DFT results

| Compound | Symmetry | Theory | Bulk modulus [GPa] |
|---|---|---|---|
| In5N4As | Imm2 | PET-OMat-S (machine-learned potential) | 97 |